Compound; Symmetry; Method; Bulk modulus [GPa]
Ag3NaGe2O6; C2/m; r2SCAN; 140